DFT results

r2SCAN run on LaRhSi2 in Cmcm, (010) surface, ending in half a plane of La over Rh finished: workfunction = 2.4 eV
r2SCAN run on Ba3CaZn2 in P4mm, (100) surface, ending in BaCaZn over Ba2Zn finished: workfunction = 2.8 eV
r2SCAN run on Y₄PdGa₁₂ (110) surface in Im3̄m, no. 229, outermost layer 2 Ga, subsurface Y₂PdGa₂ finished: workfunction = 4.3 eV
r2SCAN run on HfNiIrAl (111) surface in F4̄3m, no. 216, outermost layer Ni, subsurface Al finished: workfunction = 4.3 eV
r2SCAN run on LaAgAs2 in Pbcm, (010) surface, ending in 4 As over La finished: workfunction = 5.3 eV
r2SCAN run on CaCu₅ (101̄1) surface in P6/mmm, no. 191, outermost layer a half-occupied layer of Cu, subsurface Cu and CaCu₂ finished: workfunction = 4.0 eV
r2SCAN+rVV10 run on Y₄Sb₃ (100) surface in I4̄3d, no. 220, outermost layer Sb, subsurface 2 Y finished: workfunction = 3.8 eV
r2SCAN run on La₂NiGa₁₀ (001) surface in I4/mmm, no. 139, outermost layer a half-occupied layer of La, subsurface Ga finished: workfunction = 3.1 eV